Q: What does HSE06 give for the B_i defect in tetragonal germanium oxide (defect charge of +3)?
A: The distance between B and its 4 nearest O neighbours is 1.48 Å and the B–O bond-stretching stiffness for each of the 4 O atoms closest to B is 10.6 eV/Å².